Calculated properties

* ordered BiIn₂.₂₅Ga₀.₇₅S₆ [#6]: r2SCAN+rVV10 formation energy -0.71 eV per atom